Calculations on Ti₂ZrBa₃O₉ (#123) (+3% shear, axes [100] and [001]) with PBEsol yield a m_e* of 0.63 m_0.

Calculations on tetragonal TlInTe2 (I4/mcm) with LDA yield a m_e* of 0.16 m_0.

Calculations on GaInSc₂O₆ (#187) with rSCAN yield a m_e* of 0.41 m_0.

With GLLB-SC, we obtain for wurtzite BN (+1.6% equibiaxial strain in (11-20), other strain components zero) a m_e* of 0.43 m_0.

With LDA, we obtain for InCu7O4 (C2/m) a m_e* of 0.22 m_0.

With PBEsol, we obtain for ordered Ge₀.₇₅Si₀.₂₅O₂ (#148) (+1.2% (0001) biaxial strain) a m_e* of 0.19 m_0.

With PBE, we obtain for HfSiC2 (R3m) (remark: doubtful) a m_e* of 0.63 m_0.

Calculations on Si₂CN₄ (#41) (-2% (001) biaxial strain) with PBE yield a m_e* of 0.91 m_0.

Calculations on La₂GeSiO₇ (#8) with PBEsol yield a m_e* of 0.53 m_0.

Calculations on MgZn5O6 (P3m1) with PBEsol (remark: doubtful: the differences between the cells may be largely numerical noise or rounding) yield a m_e* of 0.18 m_0.

With PBE, we obtain for W3MoSe7Te (Cm) (remark: doubtful: the k-points may have missed a band edge, or a crossing of bands) a m_e* of 0.61 m_0.

Calculations on Cr₂NaK₃O₈ (#164) (+2% equibiaxial strain in (10-10), other strain components zero) with PBEsol (remark: doubtful) yield a m_e* of 5.02 m_0.

Calculations on AlGa₄PAs₄ (#160) with PBEsol yield a m_e* of 0.06 m_0.

Calculations on ZrHfSr₂O₆ (#12) with PBE yield a m_e* of 0.61 m_0.

With PBE+D3(BJ), we obtain for ordered CdSe₀.₅S₀.₅ (#115) (+2% [100] uniaxial strain) a m_e* of 0.09 m_0.

With TPSS, we obtain for NiKPS₄ (#136) (+1% (001) biaxial strain) a m_e* of 1.14 m_0.

Calculations on TiZnLa₂O₆ (#225) with PBEsol yield a m_e* of 0.59 m_0.

Calculations on AlB₂P₂As (#119) with PBEsol (remark: doubtful) yield a m_e* of 0.38 m_0.

Calculations on Sn₂NiPtZr₂ (#160) (+1.5% [1-100] uniaxial strain) with r²SCAN (remark: doubtful) yield a m_e* of 0.91 m_0.

With LDA, we obtain for MnCdS₂ (#8) (+2.4% [100] uniaxial strain) a m_e* of 0.23 m_0.

Calculations on Ta₂AlLaS₈ (#5) with PBE (remark: doubtful) yield a m_e* of 1.66 m_0.

Calculations on HfGeZrTiO₈ (#82) (+0.8% (001) biaxial strain) with PBEsol yield a m_e* of 2.41 m_0.

With PBE, we obtain for SrCsBr₃ (#62) a m_e* of 0.36 m_0.

With PBEsol, we obtain for ordered Ge₁.₅Si₁.₅N₄ (#143) (+3% equibiaxial strain in (11-20), other strain components zero) a m_e* of 0.35 m_0.

Calculations on GeSiS4 (I-4) (+2.4% uniaxial strain along [110]) with WC yield a m_e* of 0.69 m_0.

Calculations on ringwoodite (Mg₂SiO₄) with PBE yield a m_e* of 0.39 m_0.

With PBE, we obtain for NbLi₂SbO₆ (#146) (remark: doubtful) a m_e* of 0.84 m_0.

Calculations on alpha-SnSe (Pnma) (+1.5% shear strain between [001] and [100]) with LDA yield a m_e* of 0.14 m_0.

With PBEsol, we obtain for AlGaIn₂O₆ (#187) a m_e* of 0.23 m_0.

Calculations on ZrO2 (P42/nmc) (at 5 GPa) with PBE yield a m_e* of 0.79 m_0.

With SCAN, we obtain for Ba2HfZrO6 (P4/mmm) (-0.8% biaxial strain in the (110) plane) a m_e* of 0.51 m_0.

Calculations on HfGeSi2O8 (R3m) with PBE yield a m_e* of 0.62 m_0.